Simulation summary

an O vacancy in amorphous In-Sn-Zn oxide (In:Sn:Zn = 4:1:1), mean over sites / HSE06 (relaxed in HSE06) (remark: a learned potential made the glass; probably too shallow; leaves out levels buried in the valence band, so may be too shallow; some of its traps are shallow in r2SCAN, and may ionise in a larger cell) / ε_def − E_CBM (occupied Kohn-Sham level), q = 0 -0.92 eV
interstitial H in amorphous In-Ga-Sn-Zn oxide (In:Ga:Sn:Zn = 2:1:1:2), mean over sites / r2SCAN meta-GGA (remark: a learned potential made the glass; not checked against measurements; leaves out levels buried in the valence band, so may be too shallow; some of its traps are shallow in r2SCAN, and may ionise in a larger cell) / εKS − ε_CBM for the occupied defect state, charge -1, hydroxyl with two trapped electrons beside it -0.18 eV